1. Al5In6Cu12TlS24 (space group No. 5), light: sun, lifetime: 1, gap: own, bands: semilocal: r2SCANh, with r2SCAN's spin-orbit correction calculated energy gap of the cell's light-absorbing material 1.49 eV